First-principles data

formula  symmetry  system  functional  remark  result
ordered Al₀.₇₅In₀.₂₅N  P4̄3m, no. 215  -  r²SCAN  -  arithmetic mean of the Voigt and Reuss shear moduli 105.5 GPa; polycrystalline Young's modulus (Hill) 267.3 GPa; highest Γ-point phonon frequency of the simulation cell 702.5 cm⁻¹; AlN–InN mixing energy (F4̄3m endmembers as reference) 61.19 meV atom⁻¹; ν (Hill average) 0.267; HV (empirical estimate) 15.92 GPa
Sn₇GeAs₈Se₈  P2, no. 3  -  PET-OMat-S+D3(BJ) (machine-learned potential)  -  bulk modulus 25 GPa
Zr3AlC  Pm-3m  -  LDA  -  theoretical energy band gap 0.00 eV
VCoSi  F-43m  +2.4% biaxial strain in the (001) plane, other dimensions held  LDA  -  total energy per atom referenced to zero strain 21.77 meV atom⁻¹; mean biaxial stress (tension positive) 11.05 GPa
MgHfZn  P4/nmm, no. 129  -  PBEsol  -  electronic DOS in a window of about ±0.2 eV centered on the Fermi energy 0.614 states/eV per atom; arithmetic mean of the Voigt and Reuss shear moduli 39.30 GPa; polycrystalline Young's modulus (Hill) 99.60 GPa; c11 113.4 GPa; c12 35.96 GPa; c13 63.60 GPa
HgBeZn₂S₂Se₂  P2, no. 3  +4.5% shear deformation between [001] and [010]  PET-MAD-S 1.6 (machine-learned potential)  -  total energy per atom referenced to zero strain 4.696 meV atom⁻¹; stress in shear 1.657 GPa
CaPdGe  P6₃/mmc, no. 194  -  PBEsol  without LO-TO splitting  highest optical phonon frequency at Γ 219 cm⁻¹
Zn₅InTe  P4/mmm, no. 123  -  r2SCAN+rVV10  -  heat of formation 0.11 eV atom⁻¹
Au5Cu  Pmmm  -  SG4  -  mean atomic volume 16.0 A^3/atom
YSi₂TaSe₈  I4̄m2, no. 119  -  DD-r2SCANH  -  theoretical energy band gap 1.02 eV
TaMoSe₂Te₂  P3m1, no. 156  -1.6% (0001) biaxial strain  LDA  -  electronic DOS in a window of about ±0.2 eV centered on the Fermi energy 0.530 states/eV per atom
Ga2Al3As3Sb2  Imm2  +3% biaxial strain in the (001) plane  HSE06  without LO-TO splitting  highest optical phonon frequency at Γ 354 cm⁻¹
Hf₃O  R3̄c, no. 167  -  HISS  without LO-TO splitting  highest optical phonon frequency at Γ 463 cm⁻¹
TlZnInCl₆  P312, no. 149  -  optB88-vdW  -  mean atomic volume 28.2 A^3/atom
ordered Mg₀.₂₅Zn₀.₇₅Se  R3m, no. 160  -  HSE06  -  length of lattice vector a 4.072 angstrom; unit-cell edge length c 40.02 angstrom; density 4.651 g/cm3; average distance from each atom to its closest neighbor 2.478 angstrom
CdHgSeTe  Pmm2, no. 25  -  r2SCAN+D3(BJ)-ATM  -  mean atomic volume 31.8 A^3/atom